We ran DFT (LDA) on ordered GaP0.2As0.8 (Imm2) and found that its calculated lowest direct band-gap energy E_dir is 0.546 eV. Experiment gives GaP0.2As0.8 (alloy, F-43m) a band gap of 1.67 eV (polycrystal, 1e+17 carriers per cm³, 300 K, direct, electroreflectance).

When a (010) slab of Ag2 Cl3 Rb1 (Immm) (8.2 Å film) is calculated with DFT-HSE06, the calculated lowest direct band-gap energy E_dir is 3.706 eV.

When a (11-20) slab of ordered Al0.5Ga0.5N (P3m1) (6.3 Å film) is calculated with HSE06@PBE, the calculated lowest direct band-gap energy E_dir is 3.505 eV.

We ran mTASK on a two-dimensional crystal of H1 Nb1 S2 (R3m) (1 layer) and found that its calculated lowest direct band-gap energy E_dir is 3.584 eV.